Computed values

r²SCAN run on HfSc3Ta4Ga4 (I4mm), -3% uniaxial strain along [100] (remark: without LO-TO splitting) finished: highest optical phonon frequency at Γ = 264 cm⁻¹
HSE run on Zr-Pt compound ZrPt (Pmma, No. 51) (remark: without LO-TO splitting) finished: highest optical phonon frequency at Γ = 196 cm⁻¹
PET-MAD-S 1.6+D3(BJ) (machine-learned potential) run on ordered In0.5Ga0.5S0.5Te0.5 (P-3m1, No. 164), (0001) biaxial strain, ε∥ = -1.5%, ε⊥ = 0 (remark: without LO-TO splitting) finished: highest optical phonon frequency at Γ = 302 cm⁻¹
HSE run on Ba-Mn-Sn compound BaMn2Sn2 (I4/mmm, No. 139) (remark: without LO-TO splitting) finished: highest optical phonon frequency at Γ = 187 cm⁻¹
optB88-vdW run on HfCuSn (F-43m) (remark: without LO-TO splitting) finished: highest optical phonon frequency at Γ = 193 cm⁻¹
r²SCAN run on gold cobalt selenide AuCoSe2 (P6_3/mmc, No. 194) (remark: without LO-TO splitting) finished: highest optical phonon frequency at Γ = 322 cm⁻¹
HSE run on Br2 H1 K1 (R-3m, No. 166), uniaxial strain ε = -3.6% along [1-100] (remark: doubtful: the cell may not be fully relaxed; without LO-TO splitting) finished: highest optical phonon frequency at Γ = 700 cm⁻¹
PET-MAD-S 1.6 (machine-learned potential) run on ordered Mg0.5Zn0.5Se (Pmma, No. 51) (remark: without LO-TO splitting) finished: highest optical phonon frequency at Γ = 326 cm⁻¹
GGA-PBEsol run on Ag1 Ba1 Rb1 Se4 V1 (I-4, No. 82) (remark: without LO-TO splitting) finished: highest optical phonon frequency at Γ = 324 cm⁻¹
r²SCAN run on AlGa4P4Sb (R3m) (remark: without LO-TO splitting) finished: highest optical phonon frequency at Γ = 417 cm⁻¹
PET-MAD-S 1.6 (machine-learned potential) run on hafnium titanium nitride HfTiN (P4/nmm, No. 129) (remark: without LO-TO splitting) finished: highest optical phonon frequency at Γ = 532 cm⁻¹
GGA-PBEsol run on lithium silver gallium sulfide LiAgGa2S4 (I-42m, No. 121), +2.4% equibiaxial strain in (001) (remark: without LO-TO splitting) finished: highest optical phonon frequency at Γ = 400 cm⁻¹
GGA-PBEsol run on PtAg3 (Pm-3m), +2% uniaxial strain along [001], other dimensions held (remark: without LO-TO splitting) finished: highest optical phonon frequency at Γ = 180 cm⁻¹
SevenNet-l3i5 (machine-learned potential) run on Nb-Co-Ni-Al compound NbCoNiAl (F-43m, No. 216), +2% strain along the [111] axis, no transverse cell relaxation (remark: without LO-TO splitting) finished: highest optical phonon frequency at Γ = 255 cm⁻¹
GGA-PBEsol run on sodium scandium cadmium chloride NaScCdCl6 (P3, No. 143) (remark: without LO-TO splitting) finished: highest optical phonon frequency at Γ = 293 cm⁻¹
GGA-PBEsol run on ordered ZnGeP1.5Sb0.5 (C2, No. 5) (remark: without LO-TO splitting) finished: highest optical phonon frequency at Γ = 366 cm⁻¹
GGA-PBEsol run on ordered Hg0.8Cd0.2Se0.8Te0.2 (Imm2, No. 44), cell parameters taken from Hg4ZnSe4Te (remark: without LO-TO splitting) finished: highest optical phonon frequency at Γ = 189 cm⁻¹
GGA-PBEsol run on ScGa4AlSb6 (P3m1) (remark: without LO-TO splitting) finished: highest optical phonon frequency at Γ = 314 cm⁻¹
WC run on Ag2 Ge1 Hg1 S2 Se2 (Fmm2, No. 42) (remark: without LO-TO splitting) finished: highest optical phonon frequency at Γ = 345 cm⁻¹
PET-OMat-S (machine-learned potential) run on Ca-Y-Lu-Ni compound Ca3YLu2Ni6 (Cmmm, No. 65), cell parameters taken from Ca3YLu2Rh6 (remark: without LO-TO splitting) finished: highest optical phonon frequency at Γ = 200 cm⁻¹
HSEsol run on Ti-Ta-W-Mo compound TiTaWMo (Pmmm, No. 47) (remark: without LO-TO splitting) finished: highest optical phonon frequency at Γ = 276 cm⁻¹
GGA-PBEsol run on strontium gold germanide Sr2AuGe (Amm2, No. 38) (remark: without LO-TO splitting) finished: highest optical phonon frequency at Γ = 172 cm⁻¹
PET-OMat-S (machine-learned potential) run on C1 Hf1 N2 Zr2 (Immm, No. 71) (remark: without LO-TO splitting) finished: highest optical phonon frequency at Γ = 581 cm⁻¹
r2SCAN+D3(BJ) run on HfZrTiS6 (P3m1), -1.5% uniaxial strain along [11-20] (remark: without LO-TO splitting) finished: highest optical phonon frequency at Γ = 374 cm⁻¹